Computed values

compound, space group, case, method, remark, result
the Σ27 (115)[1-10] symmetric tilt grain boundary in fcc Ir, -, -, PBEsol + Landauer transport, the same calculation in r2SCAN missed its lab check, specific resistance 0.596 fΩ m²; mean electron reflection probability 55.1 %; Landauer conductance per area 0.9251 ×10¹⁵ S/m²
the gas-phase addition MoO2I2 + NH3 → Mo(NH2O)(OH)I2, -, -, transition-state theory with Eckart tunneling on CCSD(T)//ωB97X-D3(BJ), "not checked against measurements; part of the path wasn't followed, so the barrier may be higher; needs a change of spin, so may be far slower; may be far slower at low pressure; its basis overbinds saddles with such heavy atoms, so the barrier is probably too low", "log10 of the rate constant in cm³ molecule⁻¹ s⁻¹ (100 °C, triplet path, high-pressure limit) -58.7; log10 of the rate constant in cm³ molecule⁻¹ s⁻¹ (200 °C, triplet path, high-pressure limit) -49.2; log10 of the rate constant in cm³ molecule⁻¹ s⁻¹ (300 °C, triplet path, high-pressure limit) -42.9; log10 of the rate constant in cm³ molecule⁻¹ s⁻¹ (400 °C, triplet path, high-pressure limit) -38.5"
a free-standing (100) film of 8 cation layers cut from anatase (I41/amd) TiO2, -, "2×1 cell, with 4 × (O replaced by NH) on each face per 72 Å² cell", r2SCAN+rVV10, not checked against measurements; sensitive to the arrangement of H, "magnitude of the difference between its faces' vacuum levels 0.00 eV; change in ionisation energy from the bare film (from the bulk band edge, mean of both faces) -0.76 eV"
amorphous Al2O3 with 7.2 OH per 100 Å² of surface, -, "reaction Mo(CO)6 → Mo(CO)5* + CO at a full inhibitor layer of 1,2,4-triazole (bound by triazole + OH* → C2H2N3* + H2O; 2.7 per nm²), less one molecule per cell,, simulation cell cross-section 1.11 nm²", r2SCAN+rVV10, one patch of a glass that a learned potential made; the slab has a lower form, reacting Mo-O distance at the transition state 2.71 Å; reacting Mo-C distance at the transition state 2.71 Å
NiAl, Pm-3m, Ga on Ni's site, r2SCAN, not checked against measurements, solution energy (against bulk Ga and bulk Ni) 1.82 eV
gaseous RuF2Cl, -, name: chlorodifluororuthenium, ωB97M-V//ωB97X-D3(BJ), a ground state's spin is unsure, change in the cation's energy on relaxing from the neutral's geometry -0.13 eV
"one Al atom on free-standing pristine monolayer WSe2 in the 1H phase, under 6% biaxial tension", -, at the site where it adsorbs, r2SCAN+rVV10, this method missed its lab check, distance from the sheet's mid-plane 3.33 Å
amorphous InGaZnO_x (In/Ga/Zn molar ratio 3/2/1), -, "In atom (bonded to 5 O; 3.16 Å from the defect) at interstitial H (charge -1; as a hydroxyl; nearest metals Ga at 2.3 Å, Zn at 2.5 Å, Ga at 2.6 Å, In at 2.8 Å and In at 2.8 Å)", r2SCAN, "not checked against measurements; a learned potential made the glass; metals trap two of the electrons, and in HSE06 such forms are almost never as stable as charge +1; includes a lasting rearrangement of the glass; without the cell's charged background, about 0.2 eV higher per unit of positive charge; with the core hole its sign may differ", initial-state In 1s binding-energy shift (relative to its element's mean in the defect-free film) -0.15 eV; initial-state In 1s binding-energy shift (relative to the same atom without the defect) -0.03 eV